ZrTa3B4 in Pmm2 | GAM (remark: doubtful: it includes the strain energy of another functional's geometry) | formation enthalpy: -1.0 eV/atom